Simulation summary

Task: estimate the r2SCAN result for MnAl7Nb8O31F (20-1) (space group Pm, No. 6) (remark: may be polar).
Answer: specific surface energy 1.19 J/m²